Simulation summary

LAK on r2SCAN geometries gives a Ga atom (neighbours O at 1.87, 1.89, 1.93 and 2.01 Å; H at 1.71 Å; nearest metal Zn at 2.75 Å; 1.71 Å from the defect) at an O vacancy holding one H (charge +1; as H on metal; the missing O was bonded to 1 In, 1 Ga and 2 Zn; nearest metals Zn at 1.7 Å, Zn at 1.8 Å, Ga at 2.1 Å, In at 3.0 Å and Zn at 3.2 Å) in a-InGaZnO4 cooled at a rate of 3 × 10¹² K/s (remark: such values missed their lab check; a learned potential made the glass; includes a lasting rearrangement of the glass) a ⁷¹Ga QCC (C_Q) of 17.0 MHz and an asymmetry parameter η of the electric field gradient tensor of 0.29.